Crystal; Symmetry; Case; Method; Remark; Result
SnWMoS6; P3m1, trigonal; -; HSE06 hybrid DFT; doubtful: it includes the strain energy of another functional's geometry; energy of formation -0.39 eV per atom
HfZrIr6B; F-43m; +1.5% biaxial strain in the (001) plane; r2SCAN meta-GGA; -; "density 17.82 g/cm³; mean distance to the nearest neighbour 2.259 Å; shortest distance from Hf to its first shell of neighbours 2.857 Å; longest distance from Hf to its first shell of neighbours 2.896 Å; strain normal to the (001) plane -1.209 %"